Computed values

| Formula | Functional | Remark | Result |
|---|---|---|---|
| Bi (0001) on Si-ended Ti₃SiC₂ (0001) | r2SCAN+rVV10 | - | work of separation 0.880 J/m²; work of adhesion (at most twice the metal's surface energy) 0.622 J/m²; contact angle 0 degrees; spacing 2.24 Å |
| tetragonal TiAl (101) deposited on hexagonal MoS₂ (0001) | r2SCAN+rVV10 | this method failed a lab check: work of separation | work of separation 1.24 J/m² |
| Fm-3m CoSi2(110) on Fm-3m ScS(100) | r2SCAN+rVV10 | - | work of separation 1.79 J/m²; shortest distance across 2.61 Å; contact potential 2.12 eV |
| orthorhombic SrBi₂Ta₂O₉ (110) deposited on hexagonal MoS₂ (0001) | r2SCAN+rVV10 | - | work of separation 0.326 J/m²; shortest distance across 2.79 Å; interface dipole 0.160 eV |
| fcc Pd (100) deposited on fcc Cu (110), coincidence cell 3 | r2SCAN+rVV10 | - | work of separation 3.64 J/m²; shortest distance across 2.39 Å; contact potential 0.645 eV |
| monoclinic TaAs₂ (20-1) deposited on rhombohedral BaTiF₆ (11-20) | r2SCAN+rVV10 | this method failed a lab check: work of separation | work of separation 0.309 J/m² |
| hexagonal ScB₂ (10-11) deposited on orthorhombic AuSn₄ (010) | r2SCAN+rVV10 | - | work of separation 1.75 J/m²; shortest distance across 2.34 Å; contact potential -0.575 eV |
| Fm-3m Pt(100) on Pm-3m SrMnO3(100) | r2SCAN+rVV10 | this method failed a lab check: work of separation | work of separation 2.71 J/m² |
| hexagonal Ti₂AlC (0001) deposited on tetragonal WO₃ (001) | r2SCAN+rVV10 | this method failed a lab check: work of separation | work of separation 3.60 J/m² |
| cubic LaS (100) deposited on CsCl-type YbIn (100) | r2SCAN+rVV10 | - | work of separation 1.20 J/m²; shortest distance across 2.79 Å; contact potential -2.03 eV |
| hexagonal WS₂ (0001) deposited on stannite Cu₂CdGeTe₄ (103) | r2SCAN+rVV10 | - | work of separation 0.239 J/m²; shortest distance across 2.32 Å; interface dipole -0.281 eV |
| Ag (001) on Mo₂N (001) | r2SCAN+rVV10 | - | work of separation 2.23 J/m²; work of adhesion (at most twice the metal's surface energy) 2.23 J/m²; contact angle 43.8 degrees; spacing 2.40 Å |